First-principles data

reaction Mo((CH3)3CNH)((CH3)3CN)N* → Mo((CH3)3CN)N* + (CH3)3CNH* on Mo/N-terminated β-Mo2N(001)
functional: harmonic transition-state theory on optB88-vdW//rev-vdW-DF2
remark: the same calculation in rev-vdW-DF2 missed its lab check on barriers; the program warned about an electronic state
log10 of the backward rate constant in s⁻¹ (300 °C, per site at unit coverages): 9.6

a 5-atom Mg cluster on bare β-Si3N4(0001), lowest flat-lying form
functional: r²SCAN+rVV10
remark: the surface is metastable, as it has a lower form; the flat form isn't level
shortest Mg-Mg distance within the cluster: 3.41 Å
shortest distance to a surface N atom: 2.07 Å
net Bader charge on the cluster: 8.00 e
net Hirshfeld spin moment on the cluster: 0.0 μB
adhesion energy against the free cluster frozen in this shape (positive if bound): 15.42 eV

hydroxylated m-HfO2(001) with 7.6 bridging OH per nm², reaction O-H* + SiH(NMe2)3 → O-SiH(NMe2)2* + HNMe2 (first ligand exchange), 1.06 nm² supercell
functional: r²SCAN+rVV10
remark: not checked against measurements
adsorption energy before reaction (negative if bound): -1.14 eV
reaction energy (from the separated reactants to the separated products): 0.21 eV
reaction energy (from the separated reactants to the separated products, at the best site found): -1.42 eV
reaction energy (from the separated reactants to the adsorbed products, before desorption): -1.12 eV
desorption energy of the gaseous product: 1.33 eV

(101) surface of α-cristobalite SiO2 with 4.9 Q³ silanols/nm², band of the O-H stretch of hydrogen-bonded OH bonded to Si (one mode per cell) at the reacting site before the step Zr-O-H* + Hf(NMe2)4 → Zr-O-Hf(NMe2)3* + HNMe2 (earlier: ZrCl4 binds at O-H and loses Cl as HCl, then H2O replaces the grafted group's Cl with OH, releasing HCl (three times)), cell area 1.6 nm²
functional: rev-vdW-DF2
remark: such values missed their lab check in r2SCAN+rVV10
harmonic wavenumber: 3230 cm-1

In2O3 with an amorphous structure, one He atom
functional: r²SCAN+rVV10
remark: not checked against measurements; a learned potential made the glass
solution energy at the lowest site (from the free gas, negative if bound, median over 5 cells): 0.45 eV
solution energy at the lowest site with zero-point energy (from the free gas, negative if bound, median over 5 cells): 0.51 eV

cleavage of the Ge–O bond by H3PO4 in water for the Ge(OH)3-OSiH3 cluster model of oxidized SiGe, microsolvated by 6 extra waters, 1 mol/L etchant, associative route
functional: ωB97M-V/SMD//B3LYP-D4
remark: this method missed its lab check
Gibbs energy barrier at 25 °C (largest rise from the reactants or any minimum reached first): 51.0 kJ/mol
log10 of the Eyring rate per bond in s⁻¹ (25 °C, 1 mol/L of etchant): 3.9
log10 of the second-order Eyring rate constant per bond in L mol⁻¹ s⁻¹ (25 °C, dilute limit): 3.9

reaction of NbCl5 with PH3 to form Nb(PH2)Cl4 and HCl in the gas phase
functional: ωB97X-D3(BJ)
activation entropy at 298 K and 1 bar (from separated reactants, singlet path): -148.3 J/(mol K)
zero-point contribution to the activation enthalpy (from separated reactants, singlet path): -1.5 kJ/mol

amorphous Ga-Zn-O with Ga:Zn = 2:1, Zn atom (bonded to 5 O; to 4 O without the defect; 3.84 Å from the defect) at an O vacancy holding one H (charge +1; as H on metal; the missing O was bonded to 3 Ga; nearest metals Ga at 1.8 Å, Ga at 1.9 Å, Ga at 2.8 Å, Ga at 3.5 Å and Ga at 3.7 Å)
functional: LAK on r²SCAN geometries
remark: such values missed their lab check; a learned potential made the glass; includes a lasting rearrangement of the glass
quadrupole coupling C_Q of ⁶⁷Zn: -20.3 MHz

substitutional Sc at the Al site 2.2 Å below the Al/Ir-terminated IrAl(110) surface
functional: r²SCAN+rVV10 on rescaled rev-vdW-DF2 geometries
remark: the same calculation in rev-vdW-DF2 missed its lab check on pure metals
substitution energy (Sc taken from solid Sc, Al returned to solid Al): 0.04 eV
segregation energy (from the like site 4.4 Å deep, negative if this site is favored): -0.01 eV

(111)-oriented CoSi2 with a bare surface ending in the atomic planes Si, Co, Si, I atom (in I2Si; bonded to Si, and to Co of the surface) of reacted SiI4 (split into I2Si (on Co and Si) and 2 × I (on Co and Si)), adsorption density 0.91 nm⁻²
functional: r²SCAN on r²SCAN+rVV10 geometries
remark: other products may be lower
Bader charge of I (ground state): -0.24 e
Bader charge of I (with the core hole, counting its charge): 0.04 e
adsorbate's gain of Bader electrons with the core hole (which overstates the charge transfer): 0.83

TaN (Fm-3m), free-standing 1.32 nm thick (100) film, 6 atomic layers
functional: r²SCAN
relaxed interlayer spacing (layers 1 and 2 from the top): 2.244 Å
relaxed interlayer spacing (layers 2 and 3 from the top): 2.252 Å
relaxed interlayer spacing (layers 3 and 4 from the top): 2.249 Å

heavily doped AlAs (F-43m) with 3.12% substitution of As by Te ([Te] = 6.8×10²⁰ cm⁻³), periodic dopants in the neutral charge state, lattice vectors of the r2SCAN-relaxed undoped host, spin-orbit effects omitted
functional: r²SCAN
remark: the same calculation in HSE06 missed its lab check
calculated change in the band gap on doping (between the host-like band edges): -0.001 eV

amorphous In-Ga-Zn oxide (In:Ga:Zn = 10:1:1), O atom (bonded to 2 In and 1 Ga at 1.85 to 2.13 Å), defect-free, quenched sample 6
functional: r²SCAN
remark: such values missed their lab check; a learned potential made the glass
quadrupole coupling C_Q of ¹⁷O: 4.79 MHz
field-gradient asymmetry η: 0.45

amorphous Ga-Zn-O with Ga:Zn = 1:2, Zn atom (bonded to 4 O; 3.28 Å from the defect) at an O vacancy holding one H (charge +1; as H on metal; the missing O was bonded to 1 Ga and 2 Zn; nearest metals Ga at 1.7 Å, Zn at 1.9 Å, Zn at 3.3 Å, Zn at 3.3 Å and Ga at 3.3 Å)
functional: r²SCAN
remark: such values missed their lab check; a learned potential made the glass
quadrupole coupling C_Q of ⁶⁷Zn: 17.5 MHz
field-gradient asymmetry η: 0.75

gas-phase dissociative ionization e⁻ + Ni(OH)(dmamp) → Ni(OH) + dmamp⁺ (rearranged) + 2 e⁻, dmamp: 1-dimethylamino-2-methyl-2-propoxo
functional: B2GP-PLYP-D3(BJ)//ωB97X-D3(BJ)
remark: not checked against measurements; spin-contaminated; an electronic state is unsure
thermochemical threshold energy at 0 K: 9.58 eV

p-OSG (SiCOH) with 2 CH3 per 3 Si (cell composition Si27C18O45H54), reaction Si-CH3 + H2S → Si-SH + CH4 of one molecule with one Si-CH3 bond, for one 1.84 Å Si–C bond selected for low product energy, attacked Si coordinated by 3 O and 1 C, leaving C by 3 H and 1 Si, at 109°, 111° and 113° to the breaking bond
functional: PBE0-D3(BJ) on r²SCAN+rVV10 geometries
remark: the same calculation in r2SCAN+rVV10 missed its lab check on reaction energies; the glass is a bond-switching model
reaction energy (from the free gas and the empty glass, with the by-product removed to the gas, negative if favourable): -0.74 eV

heavily doped GaSb (F-43m) with 1.56% substitution of Ga by Zn ([Zn] = 2.7×10²⁰ cm⁻³), regular array of uncharged dopant atoms, r2SCAN+rVV10-optimized cell of the undoped host, spin-orbit effects omitted
functional: LAK on r²SCAN geometries
remark: not checked against measurements
Fermi level below the valence band edge: 0.162 eV
Fermi level below the conduction band edge: 0.910 eV

wurtzite AlN, Mn_{Al} defect, charge +2, spin 1, about C3v symmetry, nucleus: Al with 4 N at 1.86 to 1.98 Å, 3.15 Å from the atom with the most spin, mean of 6 alike
functional: DD-PBE0 on HSE06 geometries
remark: the isotropic part lacks core polarization
isotropic ²⁷Al hyperfine coupling a: 7.51 MHz
axial ²⁷Al hyperfine coupling b (A∥ = a + 2b): 1.00 MHz

CH3O(a) → HCHO(a) + H(a) on HfN(100)-Hf/N
functional: RPBE//rev-vdW-DF2
activation barrier from the adsorbed reactant: 1.52 eV

Ru (P63/mmc), cleavage through a sheet of Pt on Ru sites in the (0001) plane, 3.95 Pt atoms/nm² (1 per 4 primitive surface cells), charge-neutral supercell, cleaved between atomic layers 2.13 Å apart
functional: PBEsol on rescaled r²SCAN geometries
remark: not checked against measurements
relaxed work of separation (both faces together): 5.61 J/m²

(2×1) Si0.5Ge0.5(100) with one hydrogen atom chemisorbed on each atom of the surface dimers, etch step (*Ge)2(*GeH)Si(OH) + H2O(g) → (*Ge)2Si(OH)2 + *GeH2 (H2O breaking the Si-Ge dimer bond), reacting Si: initial d(Si-O) = 1.66 Å, d(Si-Ge) = 2.39, 2.39, 2.46 Å, 2.46 Å bond broken, 1.22 nm² supercell
functional: RPBE//r²SCAN+rVV10
remark: not checked against measurements; one random arrangement of the alloy
adsorption energy before reaction (negative if bound): -0.16 eV

4H-SiC, nearest-neighbor S_{C}–B_{Si} pair, 4H structure, charge state +1, at the silicon site coordinated by 4 C at 1.88 to 1.89 Å and the carbon site coordinated by 4 Si at 1.88 to 1.90 Å
functional: r²SCAN
remark: such values missed their lab check; the frozen core may make Si's shifts 10 to 20% too large
initial-state Si 2p binding-energy shift from the perfect crystal (mean over 2 atoms 2.7 Å from the defect's centre): 0.93 eV
initial-state Si 2p binding-energy shift from the perfect crystal (one atom 2.8 Å from the defect's centre): 0.91 eV
initial-state Si 2p binding-energy shift from the perfect crystal (mean over 5 atoms 3.1 Å from the defect's centre): 0.32 eV
initial-state Si 2p binding-energy shift from the perfect crystal (mean over 3 atoms 3.7 Å from the defect's centre): 0.17 eV

amorphous Ga-Zn-O with Ga:Zn = 5:1, Ga atom (bonded to 4 O; 3.52 Å from the defect) at an O vacancy (charge +2; the missing O was bonded to 3 Ga and 1 Zn; nearest metals Zn at 2.3 Å, Ga at 2.4 Å, Ga at 2.5 Å, Ga at 2.6 Å and Ga at 3.2 Å)
functional: LAK on r²SCAN geometries
remark: such values missed their lab check; a learned potential made the glass; includes a lasting rearrangement of the glass
quadrupole coupling C_Q of ⁷¹Ga: -14.8 MHz

amorphous In-Ga-O with In:Ga = 2:1, O atom (bonded to 3 In and 1 Ga; to 2 In and 1 Ga without the defect; 3.46 Å from the defect) at an O vacancy (charge +2; the missing O was bonded to 4 In; nearest metals In at 2.3 Å, In at 2.4 Å, In at 2.5 Å, In at 2.8 Å and In at 3.0 Å)
functional: LAK on r²SCAN geometries
remark: such values missed their lab check; a learned potential made the glass; the sign means little, as η is near 1
quadrupole coupling C_Q of ¹⁷O: 2.86 MHz